Relaxed structures from a DFT study of the aqueous equilibrium [Rh(H2O)6]³⁺ + NH2OH ⇌ [Rh(NH2OH)(H2O)5]³⁺ + H2O; ligand, in any protonation state: hydroxylamine

They can include metastable forms and fragments. Learned potentials proposed many of the starting structures.

A dissolved species (13 H, 1 N, 6 O and 1 Rh atoms, charge +3, singlet), relaxed in B3LYP-D4 in a continuum of water:
21
pbc="F F F"
Rh 0.141 0.232 -0.052
N -1.445 -1.023 -0.122
O -1.266 -2.097 0.767
H -2.31 -0.525 0.135
H -1.549 -1.385 -1.081
O 0.566 -0.282 -1.984
O 1.747 1.565 -0.012
O -0.268 0.756 1.881
O -1.07 1.761 -0.685
O 1.336 -1.297 0.573
H 2.527 1.255 -0.507
H -0.602 2.617 -0.706
H 1.963 -1.041 1.275
H -0.326 -0.003 2.492
H 0.678 0.489 -2.572
H -1.809 -2.841 0.439
H 2.061 1.762 0.889
H 1.384 -0.807 -2.068
H -1.105 1.248 1.983
H 0.782 -2.02 0.936
H -1.437 1.637 -1.581

A dissolved species (13 H, 1 N, 6 O and 1 Rh atoms, charge +3, singlet), relaxed in B3LYP-D4 in a continuum of water:
21
pbc="F F F"
Rh 0.18 -0.173 0.109
N -0.911 1.518 -0.11
O -1.922 1.323 -1.066
H -1.348 1.778 0.787
H -0.296 2.289 -0.41
O 1.259 -1.948 0.329
O -1.475 -1.105 0.862
O 1.812 0.844 -0.591
O -0.26 -0.726 -1.805
O 0.709 0.33 2.023
H -0.05 0.411 2.631
H -2.188 -1.215 0.205
H 2.637 0.609 -0.127
H 1.922 -2.092 -0.371
H -1.041 -0.229 -2.125
H 1.206 1.166 2.098
H 1.749 -1.992 1.171
H -1.276 -2.001 1.194
H -0.476 -1.674 -1.891
H 1.981 0.682 -1.539
H -2.211 2.204 -1.373

A dissolved species (13 H, 1 N, 6 O and 1 Rh atoms, charge +3, singlet), relaxed in B3LYP-D4 in a continuum of water:
21
pbc="F F F"
Rh -0.273 -0.006 0.031
N 1.59 0.774 -0.107
O 2.556 -0.244 -0.052
H 1.679 1.287 -0.996
H 1.758 1.432 0.669
O -1.023 1.739 0.801
O -0.644 0.688 -1.856
O 0.137 -0.616 1.941
O -2.181 -0.833 0.213
O 0.384 -1.76 -0.774
H 3.388 0.122 -0.41
H -0.929 2.516 0.217
H -0.626 1.992 1.656
H -0.555 -0.006 -2.537
H -1.544 1.052 -1.957
H 0.892 -1.231 2.003
H -0.618 -1.081 2.348
H -2.861 -0.168 0.429
H -2.493 -1.281 -0.594
H 0.005 -2.549 -0.343
H 1.357 -1.827 -0.683

A dissolved species (13 H, 1 N, 6 O and 1 Rh atoms, charge +3, singlet), relaxed in B3LYP-D4 in a continuum of water:
21
pbc="F F F"
Rh 0.171 -0.114 0.08
N -0.891 1.575 -0.239
O -2.048 1.279 -0.975
H -1.156 1.994 0.665
H -0.316 2.254 -0.76
O 1.239 -1.88 0.393
O -1.526 -1.091 0.67
O 1.851 0.917 -0.462
O -0.077 -0.658 -1.874
O 0.437 0.497 2.014
H 1.368 0.487 2.306
H -2.324 -0.802 0.185
H 2.589 0.829 0.171
H 2.123 -1.87 -0.019
H -0.936 -0.369 -2.239
H -0.056 -0.049 2.656
H 1.389 -2.078 1.336
H -1.47 -2.057 0.544
H -0.04 -1.625 -2.003
H 2.202 0.641 -1.33
H -2.529 2.117 -1.118

A dissolved species with 12 outer waters (37 H, 1 N, 18 O and 1 Rh atoms, charge +3, singlet), relaxed in B3LYP-D4 in a continuum of water:
57
pbc="F F F"
Rh -0.119 0.296 0.037
N -1.443 1.821 0.35
O -1.514 2.896 -0.548
H -2.398 1.445 0.383
H -1.25 2.197 1.289
O 1.308 -1.222 -0.055
O -1.712 -0.99 0.076
O 1.485 1.6 -0.012
O -0.216 0.353 -2.014
O 0.035 0.243 2.083
H 0.965 0.478 2.349
H -2.463 -0.698 -0.544
H 2.08 1.429 0.775
H 1.729 -1.429 -0.931
H -1.002 0.835 -2.393
H -0.166 -0.649 2.497
H 1.08 -2.083 0.387
H -1.469 -1.913 -0.241
H -0.242 -0.588 -2.401
H 2.008 1.455 -0.851
H -0.682 3.455 -0.412
O -0.565 -2.092 3.191
H -1.551 -2.076 3.065
H -0.404 -2.167 4.144
O 0.663 -3.489 1.23
H 0.253 -3.118 2.051
H 1.363 -4.097 1.51
O 2.557 1.09 2.332
H 3.292 0.476 2.482
H 2.723 1.887 2.904
O 0.674 4.246 -0.07
H 1.016 4.746 -0.828
H 1.209 3.424 -0.035
O -2.347 1.697 -2.869
H -2.187 2.42 -2.228
H -2.415 2.1 -3.748
O 2.941 3.279 3.86
H 2.216 3.405 4.493
H 2.945 4.094 3.331
O 2.554 -1.642 -2.414
H 3.403 -2.11 -2.401
H 2.757 -0.694 -2.578
O 2.414 1.107 -2.454
H 2.764 1.805 -3.028
H 1.462 1.015 -2.673
O -3.684 -0.209 -1.42
H -3.331 0.45 -2.062
H -4.054 -0.925 -1.959
O -1.113 -3.414 -0.782
H -0.48 -3.686 -0.074
H -1.839 -4.057 -0.772
O -3.102 -1.704 2.426
H -2.727 -1.409 1.569
H -3.652 -2.473 2.21
O -0.137 -2.05 -2.998
H 0.839 -2.126 -2.955
H -0.469 -2.635 -2.279
